DFT results

## Ba2ZrS4 (space group P21/m)
r2SCAN+rVV10 results
Bader volume averaged over Ba sites: 27.6 Å^3
Bader volume averaged over Zr sites: 14.4 Å^3
Bader volume averaged over S sites: 35.1 Å^3

## Ca4AgZn3 (space group Pmm2)
DFT-r2SCAN results
nearest-neighbour spacing d(Zn–Zn): 2.61 Å
Ag–Zn nearest-neighbor distance: 2.66 Å
Ca–Zn nearest-neighbor distance: 3.14 Å
Ca–Ag nearest-neighbor distance: 3.19 Å

## Y2RhAl (space group P21/m)
DFT-r2SCAN results
Bader volume averaged over Y sites: 17.7 Å^3
Bader volume averaged over Rh sites: 32.8 Å^3
Bader volume averaged over Al sites: 25.3 Å^3

## Y4Ni2GaGe4 (space group C2/m)
DFT-r2SCAN results
E_form: -0.84 eV per atom

## HfZrAs (space group Pnma)
DFT-r2SCAN results
zz component of the Hf electric-field-gradient tensor in its principal axis system: 4.88 ×10²¹ V/m²
EFG asymmetry parameter η at the Hf site: 0.15
magnitude of the Hf quadrupole coupling constant: 398 MHz
max. NQR freq. (Hf): 85.0 MHz
zz component of the Zr electric-field-gradient tensor in its principal axis system: 0.68 ×10²¹ V/m²
EFG asymmetry parameter η at the Zr site: 0.48

## ZnHfN2 (space group I41/amd)
DFT-r2SCAN results
Pugh ratio (K/G): 1.86
longitudinal sound velocity v_L: 5.73 km/s
transverse wave speed c_T: 3.21 km/s
Debye velocity: 3.57 km/s
θ_D: 473 K
minimum lattice contribution to the thermal conductivity: 1.3 W/(m K)

## Ca2Pd2ZnAl (space group Ibam)
DFT-r2SCAN results
elastic tensor component C11: 78.6 GPa
elastic tensor component C12: 49.5 GPa
elastic tensor component C13: 43.3 GPa
elastic tensor component C22: 71.5 GPa
elastic tensor component C23: 49.5 GPa
elastic tensor component C33: 77.7 GPa

## C5H6O4Zn (space group P2/c)
DFT-HSE06 results
theoretical direct band gap: 6.85 eV
theoretical E_g^SOC: 6.76 eV